Calculations on LaRhSi in P213 (r2SCAN structure) with GGA-PBEsol yield a ρ₀λ product (constant mean free path approximation) of 38.3 ×10⁻¹⁶ Ω m².
Calculations on an O vacancy holding two H in amorphous InGaZnO4 (cooled at 3 K/ps) with DD-PBE0 (remark: a learned potential made the glass; not checked against measurements) yield a spread (1σ) over sites in the reaction energy per H of H2 gas filling the vacancy, with charge 0 empty and 0 filled and the Fermi energy at the CBM of 0.25 eV and a spread (1σ) over sites in the reaction energy per H of H2 gas filling the vacancy, with charge +2 empty and 0 filled and the Fermi energy at the CBM of 0.41 eV.
With r2SCAN-D4/SMD//B3LYP-D4, we obtain for the aqueous oxidation of the Si-Si bond of Si(OH)2F-SiH3 (a cluster model of silicon) by H2O2 (3 further explicit waters, etchant at 1 mol/L, multistep oxidation) (remark: this method missed its lab check) a ΔG‡ at 25 °C (maximum rise in G from the reactants or any prior minimum) of 38.8 kJ mol⁻¹ and a decadic logarithm of the Eyring–Polanyi rate per bond in s⁻¹ at 25 °C with etchant at 1 mol dm⁻³ of 6.0.
With PBE0-D3(BJ)/SMD//B3LYP-D4, we obtain for the aqueous cleavage of the Si-O bond of Si(CH3)2-O in the ring Si(CH3)2O(SiH2O)2 (a cluster model of a low-k organosilicate) by OH⁻ (3 further explicit waters, etchant at 1 mol/L, associative path) (remark: this method missed its lab check) a free energy of the pre-reaction complex with respect to the isolated reactants at 25 °C of 36.5 kJ mol⁻¹, a first transition-state free energy referenced to the reactants at infinite separation (silicon–oxygen bond formation, 25 °C) of 64.7 kJ mol⁻¹, a Gibbs energy of the addition intermediate at 25 °C measured from the isolated reactants of 49.4 kJ mol⁻¹, a free energy of the second transition state (Si–O bond breaking) relative to the isolated reactants at 25 °C of 53.6 kJ mol⁻¹ and a Gibbs free energy change from the separated reactants to the product complex at 25 °C of -20.8 kJ mol⁻¹.
With r²SCAN, we obtain for zinc-blende-type AlN alloyed with Nd at a cation fraction of 33.3% (relaxed lattice parameters and positions (zero stress), one Al32Nd16N48 SQS, no configurational averaging) (remark: not checked against measurements) an energy relative to the wurtzite phase of 63.6 meV per formula unit.
Calculations on HfO2 in the monoclinic P21/c structure with 1.56% O-site vacancies, uncompensated (epitaxially matched to polar-phase (001) at 0% in-plane biaxial strain, oriented to minimize its own energy, Hf32O63 cell) with r2SCAN+rVV10 yield a crystal density of 10.276 g/cc and an effective polar phonon frequency ω_eff of 350 cm-1.
Calculations on an isolated system of one neutral aluminum atom and one neutral gallium atom (lowest electronic state found, positive when Ga carries the partial positive charge) with scalar-relativistic r2SCAN yield a dipole moment function μ(R) at R = 1.8 Å of -0.14 D, a dipole moment function μ(R) at R = 2 Å of -0.20 D and a dipole moment function μ(R) at R = 2.2 Å of -0.22 D.
Calculations on adsorbed CO on bare W(110) (coverage 0.88 × 10¹⁴ cm⁻², molecular state) with rev-vdW-DF2 (remark: the same calculation in r2SCAN+rVV10 missed its lab check) yield an E_slab+ads − E_slab − E_ads,free of -2.05 eV.
With r2SCAN+rVV10, we obtain for a free-standing (111) film of 2 cation layers cut from polar orthorhombic (Pca21) ZrO2 (polar axis c, with 4 × (O replaced by 2 F) on each face per 46 Å² cell, faces named by its polarization as cut) (remark: not checked against measurements; the film left that phase as it relaxed, and what it became depends on the search; the phase may yet survive in DFT) an excess energy normalised to surface area, averaged over both sides, taking the crystal and free HF and H2O at 0 K as zero of -1.090 J/m^2, an energy with respect to the bulk monoclinic (P21/c) phase and isolated HF and H2O molecules at 0 K of -743.5 meV per cation, a formation energy of the F-substituted slab from the clean slab and HF with loss of H2O, per O replaced by 2 F (negative if favourable) of -1.815 eV and a vacuum level difference between the polar faces (positive minus negative) of 0.43 eV.
With r²SCAN, we obtain for a Zn atom (bonded to 4 O; 3.19 Å from the defect) at an O vacancy holding one H (charge +1; as H on metal; the missing O was bonded to 2 Ga and 1 Zn; nearest metals Ga at 1.9 Å, Zn at 1.9 Å, Ga at 2.4 Å, Ga at 2.4 Å and Ga at 3.4 Å) in amorphous multicomponent oxide with In, Ga and Zn cations in a mole ratio of 2:1:1 (remark: such values missed their lab check; a learned potential made the glass) a C_Q(⁶⁷Zn) of -4.7 MHz and a quadrupolar asymmetry parameter ηQ of 0.78.
Calculations on the anatase modification of TiO2 ((001) film clamped to the lattice of SrRuO3, space group P41212, the ideal anatase cell's axes a ≤ b) with LDA (remark: not checked against measurements) yield an a-axis length of 3.864 Å, a lattice parameter b of 3.864 Å, a lattice parameter c of 9.049 Å and a V/f.u. of 33.78 Å3.
Calculations on SiCl4 adsorbed on bare rutile-phase GeO2(110) (coverage 0.93 × 10¹⁴ cm⁻², molecular state) with HSE06-D3//r2SCAN+rVV10 (remark: not checked against measurements; depends on the slab's thickness; at best metastable, as a reacted form is lower in r2SCAN+rVV10) yield an E_slab+ads − E_slab − E_ads,free of -0.81 eV.
Calculations on an aluminum vacancy (VAl) in alpha-alumina in R-3c, No. 167 (charge -1, spin 1, about C1 symmetry, nucleus: O with 3 Al at 1.87 to 1.94 Å, with the most spin, mean of 2 alike) with r2SCAN on HSE06 geometries yield a ¹⁷O quadrupole coupling constant of -11.2 MHz and an atomic spin population (Voronoi partitioning) of 0.694 electrons.
With LAK on r2SCAN geometries, we obtain for a Zn atom (neighbours O at 1.91, 1.92 and 2.09 Å; nearest metal Zn at 2.92 Å; 1.76 Å from the defect) at an O vacancy (charge +1; the missing O was bonded to 1 Ga and 3 Zn; nearest metals Zn at 1.8 Å, Zn at 1.8 Å, Zn at 2.1 Å, Ga at 2.7 Å and In at 3.5 Å) in amorphous multicomponent oxide with In, Ga and Zn cations in a mole ratio of 1:2:1 (remark: not checked against measurements; a learned potential made the glass; it may ionize in a larger cell; the isotropic part lacks core polarization; this form is never the stable one in HSE06) a ⁶⁷Zn Fermi contact coupling constant of 202 MHz, a ⁶⁷Zn hyperfine coupling Axx (smallest-magnitude principal value) of 192 MHz, an intermediate-magnitude ⁶⁷Zn A-tensor principal component of 194 MHz and a largest-magnitude principal value of the ⁶⁷Zn hyperfine tensor of 219 MHz.
With r2SCAN+rVV10, we obtain for a 2-atom Cu cluster on TiN(111), with a full layer of O in the places of the next N, and H on one O in three (lowest total energy among the structures sampled, no cluster-surface reaction) (remark: this method missed its lab check; the intact adatom is only metastable; an idealized termination) an island binding energy per atom with respect to well-separated adatoms (> 0 if bound) of 0.72 eV and a dissociation energy for loss of one atom as an isolated adatom of 1.43 eV.
Calculations on the magnesium-vacancy pair (MgHf–VO) in ferroelectric orthorhombic hafnium oxide (lowest-energy configuration for each charge state) with r²SCAN (remark: not checked against measurements) yield a relaxation volume ΔV_rel of the -2 charge state, Fermi energy at the valence band edge of -0.9 Å3, a relaxation volume in charge state -2 with the Fermi level at the conduction band minimum of -4.4 Å3, a ∂E^f/∂ε_biax, (001) plane, tensile ε > 0, q = -2, EF = VBM of 13 meV/% and a dE_f/dε (uniaxial stress ∥ [100], tensile ε > 0, q = -2, EF = E_VBM) of 40 meV/%.
Calculations on the reaction PH2C(CH3)3(g) → PHC(CH3)3* + H* (dissociative adsorption; PHC(CH3)3 goes to the In atom and H to the P atom) at the two atoms of one dimer (bare In and bare P) on pristine mixed-dimer-terminated InP(001)-2×4 (surface supercell of 2.77 nm²) with RPBE//r2SCAN+rVV10 (remark: not checked against measurements) yield an adsorption energy before reaction (negative if bound) of -0.06 eV and a ΔE_rxn from the separated reactants to the product of -0.28 eV.
Calculations on a germanium substitutional on nitrogen (GeN) in wurtzite gallium nitride in P63mc, No. 186 (overall spin moment 1 μB when the defect charge is 0, 0 μB when it is -1) with r2SCAN + one-dimensional multiphonon theory with HSE06 coupling (remark: other routes probably dominate; such values missed their lab check badly, and real capture can be far faster) yield a direct non-radiative multiphonon capture cross-section for electrons at 300 K, defect initially in charge state 0 of 2.4e-20 cm².
With HSE06, we obtain for a tin substitutional on sulfur (SnS) in wurtzite cadmium sulfide in P63mc, No. 186 (remark: this charge state isn't settled) a nearest-neighbour Sn–S distance, charge state +4 of 2.62 Å, an off-center distance of the Sn dopant, charge state +4 of 1.81 Å, a nearest-neighbour Sn–S distance, charge state +2 of 2.53 Å, an off-center distance of the Sn dopant, charge state +2 of 2.17 Å, a nearest-neighbour Sn–Cd distance, charge state +1 of 2.91 Å and an off-center distance of the Sn dopant, charge state +1 of 0.04 Å.
With scalar-relativistic MP2, we obtain for an isolated system of one neutral chlorine atom and one neutral iodine atom (lowest state identified, spin-unrestricted SCF) (remark: unlike r2SCAN's) a net number of unpaired spins at a separation of 0.9 Å of 0.00.
Calculations on AlMe3 adsorbed on 4H-SiC(0001), with one OH on each top Si atom (coverage 1.02 × 10¹⁴ cm⁻², molecular state) with ωB97M-V//r2SCAN+rVV10 (remark: not checked against measurements; an idealized termination; counts from the monomer, though the vapour can be largely dimers) yield an E_slab+ads − E_slab − E_ads,free of -0.82 eV.
Calculations on Al(CH2CHCH2)(ads) → Al(ads) + CH2CHCH2(ads) on CoAl(110) with mixed Al/Co termination with r2SCAN+rVV10//rev-vdW-DF2 (remark: the same calculation in rev-vdW-DF2 missed its lab check; the slab's lower magnetic state isn't used) yield an activation energy from the adsorbed reactant of 1.11 eV.
With ωB97M-V//ωB97X-D3(BJ), we obtain for the gas-phase dissociation Si(allyl)F3⁻ → Si(allyl)F2 + F⁻ (remark: not checked against measurements; the ion is at best metastable) a dissociation energy (T = 0 K) of 2.67 eV.
Calculations on an O atom (bonded to 1 Ga and 3 Zn; 3.88 Å from the defect) at an O vacancy (charge 0; the missing O was bonded to 1 Ga and 3 Zn; nearest metals Ga at 1.4 Å, Zn at 1.7 Å, Zn at 2.0 Å, Zn at 2.2 Å and In at 2.9 Å) in amorphous multicomponent oxide with In, Ga and Zn cations in a mole ratio of 1:1:2 with HSE06 on r2SCAN geometries (remark: such values missed their lab check; a learned potential made the glass) yield a ¹⁷O quadrupole coupling constant (C_Q) of -2.79 MHz.